Computed values

Formula  Symmetry  Case  Method  Remark  Substitution energy [eV]
trigonal CaCo₂P₂  P3₂21, no. 154  Ru(Co) center (site 2 of 2), sublattice concentration 1/12  BLYP  doubtful: it includes the strain energy of another functional's geometry  0.21
tetragonal Nb₃Au₂  I4/mmm, no. 139  As(Au) center, sublattice concentration 1/10  PET-OMat-S (machine-learned potential)  -  0.14
Ta2RuNiSn2  I-42d  Co substituting for Ru, 1 in 4  GGA-PBEsol  doubtful: it relaxed to a cell whose proportions differ from the given one's by over 8%  0.10
fluorite-type CoSi₂  Fm-3m, no. 225  Be(Si) center, sublattice concentration 1/32  r2SCAN+rVV10  doubtful  1.25
hexagonal BaPd₆Si₄  P-6m2, no. 187  In(Si) center (8-fold site), sublattice concentration 1/12  GGA-PBEsol  -  0.62
rhombohedral YAlCO  R-3m, no. 166  N(C) center, sublattice concentration 1/8  MACE-MPA-0 (machine-learned potential)  -  -2.25
Cs3KS2  P-4m2  Ba substituting for Cs (site 2 of 3), 1 in 12  MS0  doubtful: it includes the strain energy of another functional's geometry  0.24
tetragonal CaPd₄Bi₂  P4₂/mnm, no. 136  Hf(Ca) center, sublattice concentration 1/4  r²SCAN  -  1.40
orthorhombic SrSnO₃  Imma, no. 74  Hf(Sr) center, sublattice concentration 1/8  r2SCAN+rVV10+SOC  -  2.86
In2Ga2SeTe3  P3m1  Cd substituting for In (site 1 of 2), 1 in 8  rev-vdW-DF2  -  0.49
tetragonal VRh  P4/mmm, no. 123  Hf(V) center, sublattice concentration 1/16  r²SCAN  doubtful: it includes the strain energy of another functional's geometry  -0.78
trigonal Ga₃AlP₃Sb  P3m1, no. 156  Ge(Ga) center (site 2 of 6), sublattice concentration 1/18  SevenNet-0 (machine-learned potential)  -  0.58
Ca2Al2O5  Ima2  Ta substituting for Al (4-fold site), 1 in 8  DFT-LDA  doubtful: it includes the strain energy of another functional's geometry  3.98
rhombohedral In₃Te₄  R-3m, no. 166  Sn(In) center (site 1 of 2), sublattice concentration 1/12  r²SCAN  doubtful: it includes the strain energy of another functional's geometry  0.36
Ag2CO3  P21/m  Zn substituting for C, 1 in 6  r2SCAN+D3(BJ)-ATM  -  3.12
monoclinic LaNiAl  P2₁/c, no. 14  Zn(Al) center, sublattice concentration 1/8  PET-OMAD-S (machine-learned potential)  -  0.46
trigonal HfZr₄MoN₆  P3m1, no. 156  W(Zr) center (site 1 of 4), sublattice concentration 1/16  PET-OMat-S (machine-learned potential)  -  2.97
monoclinic Cd₂Zn₄S₃Se₃  Pm, no. 6  Cl(Se) center (site 2 of 3), sublattice concentration 1/6  r²SCAN  -  0.98
TiMnO4  I-4m2  Fe substituting for Mn, 1 in 5  AM05  doubtful: it includes the strain energy of another functional's geometry  1.74
monoclinic La₂Cr₂C₃  C2/m, no. 12  Mo(Cr) center, sublattice concentration 1/8  vdW-DF-cx  doubtful: it includes the strain energy of another functional's geometry  0.12
orthorhombic PtNi₂Al₃  Pmmm, no. 47  In(Al) center (next to 6 Al, 6 Ni and 2 Pt), sublattice concentration 1/12  HSE  -  1.33
tetragonal In₂PBi  I-42d, no. 122  Sn(Bi) center, sublattice concentration 1/8  HSE  doubtful: it includes the strain energy of another functional's geometry  0.83
cubic LaPt₄Ag  F-43m, no. 216  Zn(Ag) center, sublattice concentration 1/8  PET-OMAD-S (machine-learned potential)  -  -0.49
cubic Fr₂VBr₆  Fm-3m, no. 225  Fe(V) center, sublattice concentration 1/4  r²SCAN  -  2.26